Simulation summary

compound	space group	system	theory	result
In4AlSb5	Imm2	on the lattice of Ga4AlSb5	DFT (PBE)	harmonic mean of the directional hole effective masses 0.099 m_0
In₂GaAlN₄	Pm	-1% uniaxial strain along [010]	DFT (r2SCAN)	harmonic mean of the directional hole effective masses 0.384 m_0; total energy per atom referenced to zero strain 0.918 meV per atom; uniaxial stress σ (positive in tension) -2.196 GPa